Simulation summary

crystal	case	method	remark	result
4-atom Mg cluster on the clean buckled-dimer Si(100)-p(2×2) surface	lowest-energy flat-lying configuration	r2SCAN+rVV10	-	d$_{min}$(Mg-Mg) in the cluster 2.84 Å; nearest-neighbor distance to a surface Si atom 2.54 Å; Hirshfeld-partitioned net spin moment on the supported cluster 0.0 μ_B; cluster–support adhesion energy, E$_{adh}$ (gas-phase cluster fixed in the adsorbed geometry as reference, positive for binding) 8.37 eV
a 5-atom Mg cluster on monolayer 1T-HfS2	lowest flat-lying form	r2SCAN+rVV10	the flat form isn't level	d$_{min}$(Mg-Mg) in the cluster 2.87 Å; nearest-neighbor distance to a surface S atom 2.46 Å; Hirshfeld-partitioned net spin moment on the supported cluster 0.0 μ_B; cluster–support adhesion energy, E$_{adh}$ (gas-phase cluster fixed in the adsorbed geometry as reference, positive for binding) 5.80 eV